[DFT-r2SCAN] AuPd2In [P4/mmm]: calculated density = 13.11 g/cc, mean nearest-neighbour (NN) spacing = 2.836 angstrom, lattice parameter along the a axis = 4.139 angstrom, c-axis length = 3.879 angstrom, avg. NN distance at the Pd site (12 neighbors) = 2.866 angstrom
[DFT-r2SCAN] tetragonal NbTiPd₂Cu₂Al₂ [P4̄m2, no. 115]: calculated density = 7.631 g/cc, mean nearest-neighbour (NN) spacing = 2.647 angstrom, lattice parameter along the a axis = 4.291 angstrom, avg. NN distance at the Nb site (14 neighbors) = 2.860 angstrom
[DFT-PBEsol] monoclinic CdZn₃W₄S₁₆ [P2, no. 3]: calculated density = 5.504 g/cc, mean nearest-neighbour (NN) spacing = 2.296 angstrom, lattice parameter along the a axis = 7.890 angstrom, unit cell dimension b = 7.286 angstrom, c-axis length = 8.186 angstrom, lattice angle β of the conventional cell = 93.38 deg
[DFT-r2SCAN] Cd2BiSbO6 [R-3]: calculated density = 7.597 g/cc, mean nearest-neighbour (NN) spacing = 2.079 angstrom, lattice parameter along the a axis = 5.613 angstrom, c-axis length = 15.66 angstrom, avg. NN distance at the Cd site (3 neighbors) = 2.200 angstrom
[DFT-r2SCAN] Ca2Cu3Sn [R-3m]: calculated density = 5.609 g/cc, mean nearest-neighbour (NN) spacing = 2.878 angstrom, lattice parameter along the a axis = 5.491 angstrom, c-axis length = 13.25 angstrom, avg. NN distance at the Cu site (12 neighbors) = 2.967 angstrom
[rVV10] Ge2STeSe2 [Cm]: calculated density = 4.210 g/cc, mean nearest-neighbour (NN) spacing = 2.397 angstrom, lattice parameter along the a axis = 11.12 angstrom, unit cell dimension b = 6.250 angstrom, c-axis length = 6.179 angstrom, lattice angle β of the conventional cell = 121.8 deg
[DFT-r2SCAN] tetragonal Ga₂SbAs [I4̄2d, no. 122]: calculated density = 5.442 g/cc, mean nearest-neighbour (NN) spacing = 2.514 angstrom, lattice parameter along the a axis = 5.905 angstrom, c-axis length = 11.77 angstrom, avg. NN distance at the As site (4 neighbors) = 2.472 angstrom
[DFT-HSE06] tetragonal MgSb₂ [I4₁22, no. 98]: calculated density = 4.787 g/cc, mean nearest-neighbour (NN) spacing = 2.851 angstrom, lattice parameter along the a axis = 8.622 angstrom, c-axis length = 4.999 angstrom, mean nearest-neighbour (NN) distance of antimony for a coordination number of 4 = 2.858 angstrom
[DFT-r2SCAN] tetragonal Cd₆S₃Se₂Te [P4̄m2, no. 115]: calculated density = 5.214 g/cc, mean nearest-neighbour (NN) spacing = 2.601 angstrom, lattice parameter along the a axis = 4.308 angstrom, c-axis length = 18.12 angstrom, avg. NN distance at the Cd site (4 neighbors) = 2.633 angstrom
[DFT-r2SCAN] tetragonal YAu₂Ga₂ [I4/mmm, no. 139]: calculated density = 10.49 g/cc, mean nearest-neighbour (NN) spacing = 2.731 angstrom, lattice parameter along the a axis = 4.026 angstrom, c-axis length = 12.16 angstrom, avg. NN distance at the Ga site (8 neighbors) = 2.736 angstrom
[DFT-r2SCAN] Cu2CdSiTe3Se [Cm]: calculated density = 5.706 g/cc, mean nearest-neighbour (NN) spacing = 2.484 angstrom, lattice parameter along the a axis = 8.537 angstrom, unit cell dimension b = 8.568 angstrom, c-axis length = 7.157 angstrom, lattice angle β of the conventional cell = 125.8 deg
[r2SCAN+D3(BJ)] monoclinic Sr₂H₄SeS₃ [Cm, no. 8]: calculated density = 2.636 g/cc, mean nearest-neighbour (NN) spacing = 1.696 angstrom, lattice parameter along the a axis = 14.31 angstrom, unit cell dimension b = 4.671 angstrom, c-axis length = 8.089 angstrom, lattice angle β of the conventional cell = 124.4 deg
[DFT-r2SCAN] cubic ScIrRhGa [F4̄3m, no. 216]: calculated density = 11.42 g/cc, mean nearest-neighbour (NN) spacing = 2.685 angstrom, lattice parameter along the a axis = 6.201 angstrom, avg. NN distance at the Rh site (8 neighbors) = 2.685 angstrom
[DFT-PBEsol] rhombohedral CaAl₂SnO₆ [R3, no. 146]: calculated density = 4.977 g/cc, mean nearest-neighbour (NN) spacing = 1.936 angstrom, lattice parameter along the a axis = 5.166 angstrom, c-axis length = 13.37 angstrom, avg. NN distance at the Al site (6 neighbors) = 1.937 angstrom
[DFT-r2SCAN] Ga3Al2NSb4 [R3m]: calculated density = 4.937 g/cc, mean nearest-neighbour (NN) spacing = 2.454 angstrom, lattice parameter along the a axis = 4.176 angstrom, c-axis length = 51.05 angstrom, avg. NN distance at the N site (4 neighbors) = 2.319 angstrom
[DFT-HSE06] RbNaO [F-43m]: calculated density = 3.329 g/cc, mean nearest-neighbour (NN) spacing = 2.722 angstrom, lattice parameter along the a axis = 6.285 angstrom, avg. NN distance at the Na site (4 neighbors) = 2.722 angstrom
[DFT-r2SCAN] rhombohedral tetraindium triselenide [R3̄m, no. 166]: calculated density = 6.287 g/cc, mean nearest-neighbour (NN) spacing = 2.886 angstrom, lattice parameter along the a axis = 4.117 angstrom, c-axis length = 37.58 angstrom, avg. NN distance at the Se site (6 neighbors) = 2.947 angstrom
[DFT-r2SCAN] D022 TaPt₃ [I4/mmm, no. 139]: calculated density = 20.41 g/cc, mean nearest-neighbour (NN) spacing = 2.784 angstrom, lattice parameter along the a axis = 3.937 angstrom, c-axis length = 8.044 angstrom, avg. NN distance at the Ta site (12 neighbors) = 2.804 angstrom
[DFT-r2SCAN] rhombohedral Ta₃W₂ [R3̄m, no. 166]: calculated density = 17.72 g/cc, mean nearest-neighbour (NN) spacing = 2.768 angstrom, lattice parameter along the a axis = 4.567 angstrom, c-axis length = 14.18 angstrom, avg. NN distance at the W site (8 neighbors) = 2.785 angstrom
[DFT-r2SCAN] monoclinic YAlSi₂O₇ [C2, no. 5]: calculated density = 3.927 g/cc, mean nearest-neighbour (NN) spacing = 1.697 angstrom, lattice parameter along the a axis = 6.526 angstrom, unit cell dimension b = 8.219 angstrom, c-axis length = 4.551 angstrom, lattice angle β of the conventional cell = 100.2 deg
[DFT-r2SCAN] orthorhombic ZrPb₂ [Cmcm, no. 63]: calculated density = 11.02 g/cc, mean nearest-neighbour (NN) spacing = 3.096 angstrom, lattice parameter along the a axis = 4.313 angstrom, unit cell dimension b = 16.15 angstrom, c-axis length = 4.376 angstrom, avg. 1NN shell distance (Pb site) = 3.147 angstrom
[DFT-r2SCAN] tetragonal In₂GaAl₂As₅ [I4̄m2, no. 119]: calculated density = 4.842 g/cc, mean nearest-neighbour (NN) spacing = 2.503 angstrom, lattice parameter along the a axis = 4.129 angstrom, c-axis length = 29.29 angstrom, avg. NN distance at the As site (4 neighbors) = 2.533 angstrom
[DFT-r2SCAN] tetragonal TaRhAu₂ [P4/mmm, no. 123]: calculated density = 17.15 g/cc, mean nearest-neighbour (NN) spacing = 2.844 angstrom, lattice parameter along the a axis = 4.057 angstrom, c-axis length = 3.987 angstrom, avg. NN distance at the Au site (12 neighbors) = 2.852 angstrom
[r2SCAN+rVV10] ZrPt2S4Se2 [Cm]: calculated density = 6.571 g/cc, mean nearest-neighbour (NN) spacing = 2.438 angstrom, lattice parameter along the a axis = 11.96 angstrom, unit cell dimension b = 3.625 angstrom, c-axis length = 10.02 angstrom, lattice angle β of the conventional cell = 116.7 deg
[DFT-r2SCAN] hexagonal Ti₄AgSiN₂ [P6̄m2, no. 187]: calculated density = 5.726 g/cc, mean nearest-neighbour (NN) spacing = 2.247 angstrom, lattice parameter along the a axis = 2.988 angstrom, c-axis length = 13.33 angstrom, avg. NN distance at the Ag site (12 neighbors) = 2.948 angstrom
[DFT-r2SCAN] trigonal B₄P₂AsSb [P3m1, no. 156]: calculated density = 4.571 g/cc, mean nearest-neighbour (NN) spacing = 2.018 angstrom, lattice parameter along the a axis = 3.364 angstrom, c-axis length = 11.19 angstrom, avg. NN distance at the B site (4 neighbors) = 2.075 angstrom
[DFT-r2SCAN] NiVF6 [R-3] (remark: not the ground state): calculated density = 3.917 g/cc, mean nearest-neighbour (NN) spacing = 1.866 angstrom, lattice parameter along the a axis = 4.962 angstrom, c-axis length = 13.34 angstrom, avg. NN distance at the V site (6 neighbors) = 1.849 angstrom
[DFT-r2SCAN] Li6Ag2B [Fm-3m]: calculated density = 3.145 g/cc, mean nearest-neighbour (NN) spacing = 2.310 angstrom, lattice parameter along the a axis = 8.274 angstrom, avg. 1NN shell distance (Li site) = 2.134 angstrom
[DFT-HSE06] orthorhombic Rb₂Li₂TeSe [Imma, no. 74]: calculated density = 3.646 g/cc, mean nearest-neighbour (NN) spacing = 2.986 angstrom, lattice parameter along the a axis = 6.763 angstrom, unit cell dimension b = 6.800 angstrom, c-axis length = 15.50 angstrom, mean nearest-neighbour (NN) distance of tellurium for a coordination number of 4 = 2.891 angstrom
[DFT-PBEsol] monoclinic BeZnCdTe₃ [Cc, no. 9]: calculated density = 5.727 g/cc, mean nearest-neighbour (NN) spacing = 2.525 angstrom, lattice parameter along the a axis = 7.365 angstrom, unit cell dimension b = 12.90 angstrom, c-axis length = 7.319 angstrom, lattice angle β of the conventional cell = 108.2 deg
[DFT-r2SCAN] hexagonal CoCrN₂ [P6₃mc, no. 186]: calculated density = 6.875 g/cc, mean nearest-neighbour (NN) spacing = 1.884 angstrom, lattice parameter along the a axis = 2.672 angstrom, c-axis length = 10.86 angstrom, avg. NN distance at the Cr site (6 neighbors) = 1.954 angstrom
[DFT-PBEsol] orthorhombic Fe₈SbAs₂P [Imm2, no. 44]: calculated density = 8.214 g/cc, mean nearest-neighbour (NN) spacing = 2.332 angstrom, lattice parameter along the a axis = 5.109 angstrom, unit cell dimension b = 5.137 angstrom, c-axis length = 11.54 angstrom, mean nearest-neighbour (NN) distance of antimony for a coordination number of 9 = 2.531 angstrom